Calculated properties

hydroxylated α-Al2O3(0001) surface with 15.3 bridging OH groups per nm², Ru atom (in a molecule with no bond to the surface; bonded to 7 C) of intact adsorbed tricarbonyl(2,3-dimethylbutadiene)ruthenium, at a coverage of 0.73/nm²; r2SCAN on r2SCAN+rVV10 geometries; initial-state Bader charge of Ru (no core hole) 0.75 e; net Bader charge of the core-ionized ruthenium atom, core-hole charge included 0.38 e; ΔN_Bader of the adsorbate (core-hole state minus ground state, overestimates charge transfer) 0.06
an extra Ru atom in amorphous Sc2O3, charge +2, mean over cells; DFT (r2SCAN) (remark: a learned potential made the glass; an electronic state is unsure); Q_Bader(Ru) at the saddle point of the migration path 1.02 e; total spin moment at the transition state (TS) of the hop 2 μ_B; distance from Ru to its nearest atom at the transition state of migration 1.92 Å; glass strain energy at the top of the migration barrier 4.67 eV
bare Al(111), Ru atom (bonded to 4 O) of intact adsorbed RuO4, coverage 0.91 per nm²; r2SCAN on r2SCAN+rVV10 geometries (remark: at best metastable, as a reacted form is lower); initial-state Bader charge of Ru (no core hole) 1.80 e; net Bader charge of the core-ionized ruthenium atom, core-hole charge included 1.37 e; ΔN_Bader of the adsorbate (core-hole state minus ground state, overestimates charge transfer) 1.08
clean Ru(0001) surface, surface Ru atom (bonded to H and 9 Ru, and to C of the adsorbate; level with the adsorbate-free surface's top heavy atom; one of 2 alike) beside intact adsorbed Hf(MeCp)2Me(OMe), at a coverage of 0.63/nm²; r2SCAN on r2SCAN+rVV10 geometries (remark: partly dissociated, with a bond stretched by over 18%; at best metastable, as a reacted form is lower); initial-state Bader charge of Ru (no core hole) 0.01 e; net Bader charge of the core-ionized ruthenium atom, core-hole charge included -0.26 e; peak-to-peak variation of the initial-state ruthenium 3d5/2 shift among like atoms 0.10 eV